Simulation summary

formula & space group & case & theory & centre-to-centre vertical distance between the film's highest and lowest atoms other than hydrogen [Å] & minimum interatomic distance excluding H atoms [Å] \\
\hline
hexagonal-diamond Ge(11-20) surface & P63/mmc & H-terminated 10.0 Å slab & GGA-PBEsol & 7.924 & 2.437 \\